Simulation summary

Calculations on Ca₈P₅Cl in I4̄, no. 82 with DFT-r2SCAN yield a volume of 23.9 Å3/atom.